Computed values

With r²SCAN+rVV10, we obtain for the reaction CoCp(CO)2 → Co(C5H5)(CO)* + CO* (dissociative adsorption) on Mo(110) surface, no adsorbates or surface termination groups (1.12 nm² cell) a Bader charge of the reacting Mo atom at the transition state of 0.52 e, a Bader charge of the reacting Co atom at the transition state of 0.40 e and a Bader charge of the reacting C atom at the transition state of 0.14 e.